{"compound": "PtBaH₂", "space_group": "R3̄m, No. 166", "method": "PBEsol", "remark": "doubtful: it relaxed to a cell whose proportions differ from the given one's by over 8%", "bulk modulus K [GPa]": 33}
{"compound": "CdAg₂GeSe₂Te₂", "space_group": "Fmm2, No. 42", "method": "PBEsol", "bulk modulus K [GPa]": 51}
{"compound": "ZnCuTi₄", "space_group": "P4/mmm, No. 123", "method": "PBEsol", "bulk modulus K [GPa]": 129}
{"compound": "Cd2HgZnTe3S", "space_group": "Pmm2", "method": "Stillinger-Weber (force field)", "bulk modulus K [GPa]": 52}
{"compound": "Y6AlGaSe4", "space_group": "C2/m", "method": "PET-MAD-S 1.6 (machine-learned potential)", "bulk modulus K [GPa]": 72}
{"compound": "Zr3TiN4O2", "space_group": "Amm2", "method": "MACE-MPA-0 (machine-learned potential)", "bulk modulus K [GPa]": 131}
{"compound": "RhNiMg2", "space_group": "P4/mmm", "method": "HSE06", "bulk modulus K [GPa]": 112}
{"compound": "AlZn₃Mg₂", "space_group": "R3̄m, No. 166", "method": "HSE06", "bulk modulus K [GPa]": 62}
{"compound": "YLaO₂Te", "space_group": "I4mm, No. 107", "method": "PET-OMat-S (machine-learned potential)", "bulk modulus K [GPa]": 73}
{"compound": "Ga₂Zn₂O₅", "space_group": "R3m, No. 160", "method": "MACE-MPA-0 (machine-learned potential)", "bulk modulus K [GPa]": 155}
{"compound": "AlGa₃In₂P₆", "space_group": "Pmm2, No. 25", "method": "PBEsol", "bulk modulus K [GPa]": 78}
{"compound": "MgSc2Hf", "space_group": "P4/mmm", "method": "PET-MAD-S 1.6 (machine-learned potential)", "bulk modulus K [GPa]": 54}